Calculated properties

Formula & System & Method & Remark & Piezoelectric tensor component e33 at fixed internal coordinates [C/m²] & e33^int [C/m²] & Clamped-ion C33 [GPa] \\
\hline
HfO$_{2}$ (polar orthorhombic Pca2₁) doped with Ba on 6.25% of the cation sublattice and charge-balanced by vacancies on 3.12% of O sites & (001) film at +2% biaxial strain, one quasi-random Hf30Ba2O62 cell, single domain, axis 1 the long one and 3 along the polarization as counted from fluorite & r2SCAN+rVV10 & - & 0.50 & -2.61 & 406 \\
ZrO$_{2}$, polar orthorhombic Pca21 structure, O sublattice 3.12% vacant with no charge compensation & (111) film at 0% biaxial strain, Zr32O62 cell, single domain, axis 1 the long one and 3 along the polarization as counted from fluorite & r2SCAN+rVV10 & - & 0.67 & -2.69 & 403 \\
wurtzite AlN with Zn on 12.5% of the cation sites and compensating vacancies on 4.17% of the N sites & stress-free, one quasi-random Al42Zn6N46 cell, single domain & r2SCAN+rVV10 & - & -0.41 & 1.86 & 435 \\
polar orthorhombic (Pca21) Hf0.5Zr0.5O2 with Eu on 6.25% of the cation sites and compensating vacancies on 1.56% of the O sites & stress-free, one quasi-random Hf15Zr15Eu2O63 cell, single domain, axis 1 the long one and 3 along the polarization as counted from fluorite & r2SCAN+rVV10 & - & 0.60 & -2.15 & 426 \\
zinc- and silicon-codoped wurtzite AlN, with 16.7% and 16.7% of cation sites occupied, respectively & (0001) film at -3% biaxial strain, one quasi-random Al32Zn8Si8N48 cell, single domain & r2SCAN+rVV10 & - & -0.68 & 1.43 & 558 \\
wurtzite GaN with Zr on 12.5% of the cation sites and compensating vacancies on 4.17% of the cation sites & stress-free, one quasi-random Ga40Zr6N48 cell, single domain & r2SCAN+rVV10 & - & -0.82 & 2.38 & 414 \\
ZrO$_{2}$ (polar orthorhombic Pca2₁) doped with Mg on 3.12% of the cation sublattice and charge-balanced by vacancies on 1.56% of O sites & (111) film at -2% biaxial strain, one quasi-random Zr31MgO63 cell, single domain, axis 1 the long one and 3 along the polarization as counted from fluorite & r2SCAN+rVV10 & - & 0.62 & -2.68 & 436 \\
AlN (wurtzite), Sb content 8.33% of cation sites & stress-free, one quasi-random Al44Sb4N48 cell, single domain & r2SCAN+rVV10 & - & -0.52 & 1.33 & 423 \\
ZnS (wurtzite), Cd content 25% of cation sites & stress-free, one quasi-random Zn36Cd12S48 cell, single domain & r2SCAN+rVV10 & - & -0.71 & 1.01 & 171 \\
wurtzite GaN with Sc on 25% of the cation sites, with the dopants filling adjacent basal planes in turn & stress-free, Ga36Sc12N48 cell, single domain & r2SCAN+rVV10 & - & -0.95 & 1.77 & 389 \\
ZnO (wurtzite), Sr content 33.3% of cation sites & stress-free, one quasi-random Zn32Sr16O48 cell, single domain & r2SCAN+rVV10 & linear only in small strains & -0.52 & 1.58 & 229 \\
ZnO (wurtzite), Mg content 33.3% of cation sites & (0001) film at 0% biaxial strain, one quasi-random Zn32Mg16O48 cell, single domain & r2SCAN+rVV10 & - & -0.49 & 1.93 & 294 \\